First-principles data

When the point defect In_Al (site 2 of 3) in Al5Mo in P6_322, #182 (1 out of 30) is calculated with TM (remark: doubtful: it includes the strain energy of another functional's geometry), the substitution energy is 1.02 eV.
We ran DFT-r2SCAN on a neutral O vacancy (next to 1 Al and 1 Fe) in Sr2FeAlO6 in P4/mmm (40-atom cell) and found that its density of states N(E) averaged over approximately E_F ± 0.4 eV is 0.156 states/eV per atom, its spin polarisation of the electronic states near the Fermi level is 19.19 % and its maximum local spin moment is 3.026 μ_B.
When AgZnAsO4 in I-4 is calculated with DFT-PBEsol (remark: without LO-TO splitting), the highest phonon wavenumber at q = 0 (without LO–TO splitting) is 791 cm-1.
We ran PBEsol+D3(BJ)+SOC on the (100) surface of AuSnAs in C2 (6.7 Å film) (remark: doubtful: it includes the strain energy of another functional's geometry) and found that its γ_surf is 0.64 J/m^2.
We ran DFT-r2SCAN on the neutral point defect Hf_W (site 2 of 2) in HfO8TiW2 in Cmm2, #35 (calculated in a cell of 24 atoms) and found that its mean outward NN displacement Δr around the defect is 0.088 Å and its largest displacement magnitude among host-lattice atoms is 0.201 Å.
We ran DFT-r2SCAN on the point defect Ga_Zn (8-fold site) in Ag4AlCa2Zn3 in C222, #21 (1 out of 9) and found that its cell length a is 5.918 Å, its unit-cell parameter b is 5.943 Å, its lattice constant c is 11.51 Å, its mean distance between the dopant and its 8 nearest neighbours is 2.811 Å and its change in average atomic volume is 0.087 %.
When the point defect Sn_Si (site 1 of 3) in Ta5Si3 (pentatantalum trisilicide) in Fmmm, #69 (1 out of 12) is calculated with DFT-PBEsol, the density of states N(E) averaged over approximately E_F ± 0.4 eV is 0.367 states/eV per atom.
We ran rev-vdW-DF2 on the (100) surface of BaAl2S4 (barium aluminum sulfide) in P4/nbm, #125 (thickness t = 3.8 Å) (remark: doubtful: it includes the strain energy of another functional's geometry) and found that its γ_surf is 0.39 J/m^2.